Pbcn HfO$_2$ (100) slab in vacuum (5 cation layers), Miller indices referred to a 4.9 × 5.7 × 5.2 Å cell, clean surface; r²SCAN+rVV10 (remark: the same calculation in HSE06 missed its lab check; the k-mesh can miss a band edge); IE from the bulk valence band edge (two-face mean): 8.15 eV
a free-standing (-111) film of 5 cation layers cut from monoclinic (P21/c) ZrO2, with 4 × (O replaced by NH) on each face per 44 Å² cell; r²SCAN+rVV10 (remark: not checked against measurements; sensitive to the arrangement of H; the k-mesh can miss a band edge); E$_{vac}$ − E$_{VBM}$ averaged over both surfaces: 4.84 eV; electron affinity averaged over both surfaces: 1.25 eV; calculated band gap (counting any surface states): 3.6 eV
isolated slab with 5 metal-atom layers built from bulk P42/nmc Hf$_{0.5}$Zr$_{0.5}$O$_2$ in the (101) orientation, Miller indices referred to a 3.6 × 3.6 × 5.2 Å cell, alternating Hf and Zr planes, 1 O each replaced by 2 Cl per surface per 45 Å² cell; r²SCAN+rVV10 (remark: the same calculation in HSE06 missed its lab check; the k-mesh can miss a band edge); IE from the bulk valence band edge (two-face mean): 8.73 eV